Q: What does r2SCAN give for an In atom (bonded to 6 O; to 7 O without the defect; 2.43 Å from the defect) at an O vacancy holding one H (charge +1; as H on metal; the missing O was bonded to 2 In and 2 Ga; nearest metals Ga at 1.8 Å, In at 2.2 Å, Ga at 2.3 Å, In at 2.4 Å and Ga at 3.4 Å) in amorphous indium gallium oxide with an atomic In:Ga ratio of 2:1 (remark: such values missed their lab check, which had only other elements; a learned potential made the glass; the structure isn't a minimum in HSE06)?
A: The ¹¹⁵In quadrupolar coupling constant C_Q is -271 MHz and the asymmetry parameter η of the electric field gradient tensor is 0.20.

Task: estimate the r2SCAN on HSE06 geometries result for vanadium substituting for Hf in m-HfO2 (charge +2, spin 1/2, about C1 symmetry, nucleus: V with 6 O at 1.73 to 2.25 Å, part of the defect, 2.85 Å from the atom with the most spin) (remark: transition-metal guests' couplings missed their lab check; a lower, rearranged state exists).
Answer: A_iso(⁵¹V) -3.12 MHz and dipolar ⁵¹V hyperfine coupling T (A∥ = a_iso + 2T) 0.89 MHz